{"formula": "orthorhombic GaPt6Ni5", "sg": "Cmmm", "xc": "r2SCAN meta-GGA", "avg. Bader vol. (Ni) [Å^3]": 10.0, "avg. Bader vol. (Pt) [Å^3]": 16.7, "avg. Bader vol. (Ga) [Å^3]": 10.1}
{"formula": "cubic Ru2Zr", "sg": "Fd-3m", "xc": "r2SCAN meta-GGA", "avg. Bader vol. (Zr) [Å^3]": 13.8, "avg. Bader vol. (Ru) [Å^3]": 17.7}
{"formula": "tetragonal In3PdY4", "sg": "P4/mmm", "xc": "r2SCAN meta-GGA", "avg. Bader vol. (Y) [Å^3]": 17.7, "avg. Bader vol. (Pd) [Å^3]": 28.4, "avg. Bader vol. (In) [Å^3]": 34.2}
{"formula": "tetragonal InPd5Y2", "sg": "I4mm", "xc": "r2SCAN meta-GGA", "avg. Bader vol. (Y) [Å^3]": 14.0, "avg. Bader vol. (Pd) [Å^3]": 20.1, "avg. Bader vol. (In) [Å^3]": 18.9}
{"formula": "Ba3MnS5", "sg": "I4/mcm", "xc": "r2SCAN+rVV10", "avg. Bader vol. (Ba) [Å^3]": 26.0, "avg. Bader vol. (Mn) [Å^3]": 11.0, "avg. Bader vol. (S) [Å^3]": 30.3}
{"formula": "triclinic Tc2O3F2", "sg": "P-1", "xc": "r2SCAN meta-GGA", "avg. Bader vol. (Tc) [Å^3]": 10.5, "avg. Bader vol. (O) [Å^3]": 11.8, "avg. Bader vol. (F) [Å^3]": 12.6}
{"formula": "orthorhombic Cr2PtO6", "sg": "Pnnm", "xc": "r2SCAN+U", "avg. Bader vol. (Pt) [Å^3]": 12.1, "avg. Bader vol. (Cr) [Å^3]": 7.1, "avg. Bader vol. (O) [Å^3]": 11.3}
{"formula": "monoclinic Pd4ZrHf2As4", "sg": "Pm", "xc": "r2SCAN meta-GGA", "avg. Bader vol. (Hf) [Å^3]": 13.9, "avg. Bader vol. (Zr) [Å^3]": 13.8, "avg. Bader vol. (Pd) [Å^3]": 18.2, "avg. Bader vol. (As) [Å^3]": 21.0}